First-principles data

Q: What does BEEF-vdW give for rhombohedral YNiAl4Ge2 (11-20) [R-3m, No. 166] (film thickness 10.2 Å)?
A: The work function φ is 4.3 eV.

Q: What does DFT (PBEsol) give for orthorhombic Nb2B3 (001) [Cmcm, No. 63] (film thickness 6.2 Å)?
A: The work function φ is 4.4 eV.

Q: What does HSE06 hybrid DFT give for As substituting for C in Ge5Si2C [Cmm2] (1 in 4) (remark: doubtful: it includes the strain energy of another functional's geometry)?
A: The substitution energy E_sub is -2.0 eV.

Q: What does r2SCAN meta-GGA give for orthorhombic SnGeO4 (001) [Pmmm, No. 47] (film thickness 9.8 Å)?
A: The surface energy per unit area is 1.2 J/m².

Task: estimate the MS-PBEl result for trigonal Al4P3As (11-20) [P3m1, No. 156] (film thickness 7.8 Å).
Answer: valence band maximum below the vacuum level 5.8 eV

Task: estimate the HSE06 hybrid DFT result for tetragonal CaMgLaAg (110) [P4mm, No. 99] (film thickness 10.6 Å).
Answer: calculated VBM–CBM gap 0.0 eV

Task: estimate the HSE06 hybrid DFT result for Cd at the Rh position in orthorhombic CuRhSnSe4 [Imma, No. 74] (substituted fraction x = 1/4).
Answer: calculated largest energy gap near the Fermi level 0.684 eV and calculated E_LUMO − E_HOMO 0.000 eV

Task: estimate the DFT (PBEsol) result for the (100) surface of MgLaZnIn2 [I-4m2] (6.7 Å film).
Answer: surface energy per unit area 1.0 J/m²

Task: estimate the HSE06 hybrid DFT result for the (010) surface of Cd2HgSSe2 [Cmc21] (3.7 Å film).
Answer: calculated direct band gap 2.312 eV

Task: estimate the HSE06 hybrid DFT result for vanadium at the Ta position in cubic Au3TaSe4 [P-43m, No. 215] (substituted fraction x = 1/4) (remark: doubtful: it includes the strain energy of another functional's geometry).
Answer: substitution energy E_sub 0.8 eV

Task: estimate the LAK result for Hf at the Ru position in CsCl-type ruthenium monosilicide (substituted fraction x = 1/16).
Answer: DOS within ~0.4 eV of EF 0.318 states/eV per atom

Task: estimate the SevenNet-l3i5 (machine-learned potential) result for a neutral Ga antisite on the C site in orthorhombic Ti4GaC2 [Cmcm, No. 63] (42-atom cell, μi = μi(pure element)).
Answer: ΔEf 3.0 eV

Task: estimate the r2SCAN-L result for the neutral H interstitial in triclinic MgFePO5 [P1, No. 1] (32-atom cell, μi = μi(pure element)) (remark: doubtful: it includes the strain energy of another functional's geometry).
Answer: ΔEf -0.4 eV

Task: estimate the HSE12 result for orthorhombic In2SeS (110) [Pmn2_1, No. 31] (film thickness 11.4 Å) (remark: doubtful: it includes the strain energy of another functional's geometry).
Answer: surface energy per unit area 0.7 J/m²

Task: estimate the PBEsol+DMFT result for neutral interstitial Cu in tetragonal CuMnTe2 [P-4m2, No. 115] (32 atoms/cell).
Answer: largest persistent d-electron local moment in the paramagnet 4.097 μ_B and largest instantaneous d-shell magnetic moment 4.181 μ_B

Q: What does r2SCAN meta-GGA give for C at the N position in tetragonal Ga4NAs2Sb [I-4, No. 82] (substituted fraction x = 1/4)?
A: The calculated E_LUMO − E_HOMO is 0.000 eV.

Q: What does optB88-vdW give for a neutral Al vacancy (next to 6 Al, 2 Au and 2 Pd) in PdAu2Al6 [C2/m] (45-atom cell)?
A: The DOS within ~0.4 eV of EF is 0.345 states/eV per atom.

Task: estimate the r2SCAN+rVV10 result for Ni substituting for Ta in wolframite-type GaTaO4 [P2/c] (1 in 4).
Answer: substitution energy E_sub 10.4 eV

Q: What does DFT-LDA give for a neutral B monovacancy in orthorhombic BaGa2B2O7 [Cmcm, No. 63] (24-atom cell, μi = μi(pure element)) (remark: doubtful: it includes the strain energy of another functional's geometry)?
A: The ΔEf is 11.5 eV.

Task: estimate the optB88-vdW result for orthorhombic Sc6Au5Ga [Cmmm, No. 65] (remark: doubtful: it includes the strain energy of another functional's geometry).
Answer: heat of formation -0.8 eV atom⁻¹

Q: What does DFT (PBEsol) give for orthorhombic Hf3RhCo2 [Cmmm, No. 65]?
A: The atomic volume is 16 Å³ per atom.

Task: estimate the HSE12 result for RuN2 [Pnnm].
Answer: DOS within ~0.4 eV of EF 0.202 states/eV per atom

Task: estimate the r2SCAN+D3(BJ)-ATM result for orthorhombic Cd2OSe (100) [Cmc2_1, No. 36] (film thickness 5.6 Å) (remark: doubtful: it includes the strain energy of another functional's geometry).
Answer: surface energy per unit area 0.7 J/m²

Task: estimate the r2SCAN+D4 result for P substituting for Se in KCuSe [P63/mmc] (1 in 8) (remark: doubtful).
Answer: total spin magnetic moment of the cell 0.397 μ_B and maximum local spin moment 0.036 μ_B

Q: What does DFT (PBEsol) give for tetragonal V4Co5 (100) [I4/mmm, No. 139] (film thickness 7.6 Å)?
A: The work function φ is 4.2 eV.

Task: estimate the PBEsol+D3 result for monoclinic Zn4Sb3PI4 [Cm, No. 8].
Answer: heat of formation -0.4 eV atom⁻¹

Q: What does N12 give for tetragonal Nb2Rh9Zn [P4/mmm, No. 123]?
A: The DOS within ~0.4 eV of EF is 0.896 states/eV per atom.

Q: What does r2SCAN+rVV10 give for Co at the Mn position in tetragonal ZrTi3Mn2 [P4/mmm, No. 123] (dopant: Co, 25%)?
A: The DOS within ~0.4 eV of EF is 0.867 states/eV per atom.

Q: What does DFT-LDA give for Mn at the Cu position in stannite copper zinc tin selenide (substituted fraction x = 1/8) (remark: doubtful: it includes the strain energy of another functional's geometry)?
A: The substitution energy E_sub is 0.5 eV.

Q: What does HSE06 hybrid DFT give for tetragonal La2Sc4Ge3O2 (101) [I4/mmm, No. 139] (film thickness 4.2 Å) (remark: doubtful: it includes the strain energy of another functional's geometry)?
A: The surface energy per unit area is 1.2 J/m².

Task: estimate the HSEsol result for a free-standing 2D crystal of tetragonal Ni5SiSe2 [I4/mmm, No. 139] (thickness 1 layer).
Answer: calculated VBM–CBM gap 0.0 eV

Task: estimate the WC result for orthorhombic HPN2 (100) [P2_12_12_1, No. 19] (film thickness 7.0 Å).
Answer: valence band maximum below the vacuum level 5.8 eV